crystal; symmetry; system; functional; result
Mg4P6N12S; I-43m, #217; absolute temperature 600 K; DFT (r2SCAN); "frequency below which heat is carried in 100 nm grains (50%) 121 cm-1; frequency below which heat is carried in 100 nm grains (90%) 328 cm-1"
KV(SO4)2; C2/m, #12; absolute temperature 300 K; r²SCAN+U; frequency below which heat is carried in 100 nm grains (50%) 104 cm-1
CsCa(CO3)F; P-62m, #189; absolute temperature 300 K; DFT (r2SCAN); frequency below which heat is carried in 100 nm grains (50%) 69 cm-1
silver(II) disulfate; P-1, #2; absolute temperature 300 K; DFT (r2SCAN); frequency below which heat is carried in 100 nm grains (90%) 288 cm-1
K3Ho(PO4)2; P21/m; at 600 K; DFT (r2SCAN); frequency below which heat is carried in 100 nm grains (90%) 457 cm-1
kieserite-type ZnSeO4·H2O; -; absolute temperature 300 K; DFT (r2SCAN); frequency below which heat is carried in 100 nm grains (90%) 171 cm-1
Sr2CoTaO6; Fm-3m, #225; absolute temperature 600 K; r²SCAN+U; "frequency below which heat is carried in 100 nm grains (50%) 144 cm-1; frequency below which heat is carried in 100 nm grains (90%) 394 cm-1"
RbZnBe3F9; P-6c2, #188; absolute temperature 300 K; DFT (r2SCAN); frequency below which heat is carried in 100 nm grains (50%) 55 cm-1
CuCrF6; R-3, #148; absolute temperature 300 K; r²SCAN+U; "frequency below which heat is carried in 100 nm grains (50%) 104 cm-1; frequency below which heat is carried in 100 nm grains (90%) 234 cm-1"
copper metaphosphate; C2/c, #15; absolute temperature 300 K; DFT (r2SCAN); "frequency below which heat is carried in 100 nm grains (50%) 85 cm-1; frequency below which heat is carried in 100 nm grains (90%) 298 cm-1"
AgNi(SO4)2; P-1, #2; absolute temperature 300 K; r²SCAN+U; frequency below which heat is carried in 100 nm grains (50%) 57 cm-1
Y3Al3Cr2O12; Ia-3d, #230; absolute temperature 600 K; r²SCAN+U; "frequency below which heat is carried in 100 nm grains (50%) 73 cm-1; frequency below which heat is carried in 100 nm grains (90%) 270 cm-1"
skutterudite iridium triantimonide; -; absolute temperature 600 K; DFT (r2SCAN); "frequency below which heat is carried in 100 nm grains (50%) 58 cm-1; frequency below which heat is carried in 100 nm grains (90%) 133 cm-1"
Ca11(CN2)2N6; P4_2/mnm, #136; absolute temperature 300 K; DFT (r2SCAN); frequency below which heat is carried in 100 nm grains (50%) 157 cm-1
aluminum arsenate; I-4, #82; absolute temperature 600 K; DFT (r2SCAN); "frequency below which heat is carried in 100 nm grains (50%) 81 cm-1; frequency below which heat is carried in 100 nm grains (90%) 191 cm-1"
Y2Co(SO4)2(TeO3)2; P-1; at 300 K; r²SCAN+U; frequency below which heat is carried in 100 nm grains (90%) 222 cm-1